Simulation summary

We ran r2SCAN + Landauer transport on B at the Σ5 (310)[001] symmetric tilt grain boundary in bcc W (interstitial, 1.26 solute atoms per nm²) (remark: this method missed its lab check on pure metals' clean boundaries; may not be converged) and found that its solute-induced increase in specific grain boundary resistance is -0.030 fΩ m², its resistance-area product is 1.11 fΩ m², its R̄ is 49.0 % and its G/A (Landauer) is 0.4434 ×10¹⁵ S/m². When Cl at the Σ3(111)[11̄0] symmetric tilt CTB of fcc Rh (substituting for Rh, 3.2 solute atoms per nm²) is calculated with PBEsol + Landauer transport (remark: the same calculation in r2SCAN missed its lab check on pure metals' clean boundaries; may not be converged), the solute-induced increase in specific grain boundary resistance is 0.193 fΩ m², the resistance-area product is 0.271 fΩ m², the R̄ is 37.3 % and the G/A (Landauer) is 1.377 ×10¹⁵ S/m². When Ru at the Σ3 (111)[1-10] symmetric tilt grain boundary (coherent twin) in fcc Ir (substituting for Ir, 3.12 solute atoms per nm²) is calculated with PBEsol + spin-orbit coupling + Landauer transport (remark: the same calculation in r2SCAN missed its lab check on pure metals' clean boundaries; the solute hardly binds there; the solute's site lies off the boundary plane; may not be converged), the solute-induced increase in specific grain boundary resistance is 0.022 fΩ m², the resistance-area product is 0.159 fΩ m², the R̄ is 22.4 % and the G/A (Landauer) is 1.408 ×10¹⁵ S/m². We ran r2SCAN + Landauer transport on interstitial O at the Σ5 (310)[001] symmetric tilt grain boundary in θ-CuAl2 (2.2 solute atoms per nm²) (remark: this method missed its lab check on pure metals' clean boundaries; may include another fault beside the boundary; may not be converged) and found that its solute-induced increase in specific grain boundary resistance is 0.273 fΩ m², its resistance-area product is 0.775 fΩ m², its R̄ is 41.7 % and its G/A (Landauer) is 0.5383 ×10¹⁵ S/m². When S_Al at the Σ3 (112)[11̄0] STGB in L1₂ Al₃Sc (1.22 solute atoms per nm²) is calculated with r2SCAN + Landauer transport (remark: this method missed its lab check on pure metals' clean boundaries; may not be converged), the solute-induced increase in specific grain boundary resistance is 0.010 fΩ m², the resistance-area product is 1.79 fΩ m², the R̄ is 50.1 % and the G/A (Landauer) is 0.2802 ×10¹⁵ S/m². We ran r2SCAN + Landauer transport on Mo_Al substitution at the Σ3 (111)[11̄0] STGB in CsCl-type NiAl (1.76 solute atoms per nm²) (remark: this method missed its lab check on pure metals' clean boundaries; may not be converged) and found that its solute-induced increase in specific grain boundary resistance is 0.607 fΩ m², its resistance-area product is 1.31 fΩ m², its R̄ is 58.5 % and its G/A (Landauer) is 0.4480 ×10¹⁵ S/m². We ran LAK + Landauer transport on Ni at the (101̄3)[12̄10] symmetric tilt boundary in hexagonal close-packed Ru (substituting for Ru, 4.5 solute atoms per nm²) (remark: the same calculation in r2SCAN missed its lab check on pure metals' clean boundaries; may not be converged) and found that its solute-induced increase in specific grain boundary resistance is 0.103 fΩ m², its resistance-area product is 0.422 fΩ m², its R̄ is 42.7 % and its G/A (Landauer) is 1.012 ×10¹⁵ S/m². When substitutional Co on the Ru site at the Σ7(321)[1̄11] symmetric tilt grain boundary in CsCl-type RuAl (1.0 solute atoms per nm²) is calculated with LDA + Landauer transport (remark: the same calculation in r2SCAN missed its lab check on pure metals' clean boundaries; what a magnetic solute adds depends strongly on the functional; the functionals differ on the solute's moment; may not be converged; its magnetic state is unsure), the solute-induced increase in specific grain boundary resistance is -0.11 fΩ m², the resistance-area product is 0.957 fΩ m², the R̄ is 56.7 % and the G/A (Landauer) is 0.5924 ×10¹⁵ S/m². When Mo substituting for Si at the (011) twin boundary in MnP-type NiSi (3.01 solute atoms per nm²) is calculated with r2SCAN + Landauer transport (remark: this method missed its lab check on pure metals' clean boundaries; the solute hardly binds there; the solute's site lies off the boundary plane; the solute changed the boundary's structure; may not be converged), the solute-induced increase in specific grain boundary resistance is 0.62 fΩ m², the resistance-area product is 2.46 fΩ m², the R̄ is 58.1 % and the G/A (Landauer) is 0.2361 ×10¹⁵ S/m². When Mg at the Σ7 (111) twist grain boundary in fcc Cu (substituting for Cu, 0.86 solute atoms per nm²) is calculated with r2SCAN + Landauer transport (remark: this method missed its lab check on pure metals' clean boundaries; the solute changed the boundary's structure; may not be converged), the solute-induced increase in specific grain boundary resistance is -0.003 fΩ m², the resistance-area product is 0.101 fΩ m², the R̄ is 10.1 % and the G/A (Landauer) is 1.003 ×10¹⁵ S/m². When substitutional Ru (on Si) at the (113) twin interface in Strukturbericht C54 TiSi₂ (2.79 solute atoms per nm², with a the shortest axis and c the longest) is calculated with LAK + Landauer transport (remark: the same calculation in r2SCAN missed its lab check on pure metals' clean boundaries; the solute changed the boundary's structure; may not be converged), the solute-induced increase in specific grain boundary resistance is 0.050 fΩ m², the resistance-area product is 1.71 fΩ m², the R̄ is 50.8 % and the G/A (Landauer) is 0.2975 ×10¹⁵ S/m². When Ni solute at the bcc Mo Σ13 (510)[001] STGB (interstitial, 1.32 solute atoms per nm²) is calculated with LAK + Landauer transport (remark: the same calculation in r2SCAN missed its lab check on pure metals' clean boundaries; may not be converged), the solute-induced increase in specific grain boundary resistance is 0.014 fΩ m², the resistance-area product is 0.639 fΩ m², the R̄ is 43.2 % and the G/A (Landauer) is 0.6767 ×10¹⁵ S/m².